## ZrTa2Mn3 (P4/mmm)
r2SCAN + spin-orbit coupling results
orbital moment of Zr for a-axis magnetisation: -0.005 Bohr magnetons

## BiSmO2Br2 (P4mm, #99)
HSE06 hybrid DFT results
remark: 4f levels left out
calculated Eg (with SOC): 2.82 eV
calculated lowest direct energy gap with spin–orbit effects: 3.17 eV

## CuAsO4 (I4_1md, #109)
r2SCAN shifted to the HSE06 gap results
direct-transition absorption coefficient α(589 nm): 14 per μm

## V4AlSiC2 (P-6m2)
r2SCAN meta-GGA results
lowest plasmon energy ħω_pl: 18.93 eV
width of the hyperbolic frequency range: 0.00 eV

## IrMnHf2 (P4/mmm, #123)
r2SCAN meta-GGA results
distance to the convex hull: 66 meV/atom

## OsTl2Cl4F2 (C2/m, #12), 189Os Mössbauer spectrum
r2SCAN+rVV10 results
eQV_zz(Os): 15.99 mm/s
principal component of the electric field gradient at the osmium site: 22.4 ×10²¹ V/m²
asymmetry parameter of the electric field gradient at Os: 0.02

## Al3AuZr12 (P4/mmm, #123), 197Au Mössbauer spectrum
r2SCAN meta-GGA results
Au Mössbauer ΔEQ: 0.14 mm/s

## CdCu2SiTe2Se2 (Fmm2, #42), point defect Vac_Se
DD-RSH-CAM results
(0/+2) charge transition level above the VBM: 0.10 eV
(0/+2) charge transition level below the CBM: 1.36 eV

## Sn6Au3Sr2 (P-62m, #189)
r2SCAN meta-GGA results
magnitude of the Au quadrupole coupling constant: 81.9 MHz
position of the highest-frequency peak in the gold NQR spectrum: 43.5 MHz

## Al3MnV12 (Pmmm, #47)
r2SCAN + spin-orbit coupling results
orbital moment of Mn for a-axis magnetisation: 0.005 Bohr magnetons
Mn orbital moment for magnetization along the c axis: 0.004 Bohr magnetons

## cadmium disulfate (P2_1/c, #14), T = 300 K
r2SCAN meta-GGA results
lattice contribution to the thermal conductivity: 1.1 W m-1 K-1
isotope-pure lattice thermal conductivity (LTC): 1.1 W m-1 K-1
κph with boundary scattering for 100 nm grains: 0.94 W m-1 K-1
thermal diffusivity of the lattice: 0.56 mm²/s
heat-capacity-weighted anharmonic linewidth (% of frequency): 3.9

## Sn2Hg2Sr (C2/m, #12), electrons
r2SCAN + spin-orbit coupling results
remark: The undoped crystal's own electrons and holes change the coefficient by 10 μV/K or more up to 10²¹ per cm³ at 300 K, up to 10²¹ at 600 K and up to 10²¹ at 900 K, and the second set's often at heavier doping and lower temperature too. Those values hang on the overlap, and on giving electrons and holes the same relaxation time. r2SCAN can close a real gap
maximum power factor per unit relaxation time (PF/τ) at 900 K: 2.4 ×10¹⁰ W/(m K² s)

## film of TiN(001) on MoN(10−10)
r2SCAN+rVV10 results
Young–Dupré contact angle: 39 deg

## CaGe4O9 (C2, #5)
r2SCAN meta-GGA results
one-dimensional rms displacement of Ca atoms at 0 K: 0.052 Å
one-dimensional rms displacement of Ge atoms at 0 K: 0.035 Å
one-dimensional rms displacement of O atoms at 0 K: 0.056 Å

## IrRh3K4Se8 (R-3m, #166), 193Ir Mössbauer spectrum
r2SCAN meta-GGA results
Ir Mössbauer ΔEQ: 1.18 mm/s
principal component of the electric field gradient at the iridium site: 7.62 ×10²¹ V/m²
asymmetry parameter of the electric field gradient at Ir: 0.00

## PtPdB (P2/m, #10)
r2SCAN meta-GGA results
principal component of the electric field gradient at the palladium site: -5.78 ×10²¹ V/m²
principal component of the electric field gradient at the platinum site: -15.5 ×10²¹ V/m²
asymmetry parameter of the electric field gradient at Pt: 0.63